Calculations on Ti2TaO6 (P-31m) with r2SCAN yield a largest site-resolved magnetic moment of 0.33 Bohr magnetons, a volume magnetization μ0M of 0.12 T and an energy of the lowest non-ferromagnetic order relative to the ferromagnetic state of 2 meV per magnetic atom.

Calculations on triclinic Ge7 O32 Sr16 V1 (No. 1) with r2SCANh (remark: the magnetic order is undecided) yield a net spin moment of 0.02 μB/atom.